Calculated properties

Calculations on cubic AlSb ((110)-plane biaxial strain: +1.6%) with WC yield a strain energy of 5.136 meV per atom and an average in-plane stress (σ_xx + σ_yy)/2 (tensile > 0) of 1.707 GPa.

With vdW-DF-C09, we obtain for monoclinic La2GeCN4F2 (#12) a calculated bandgap energy of 2.00 eV.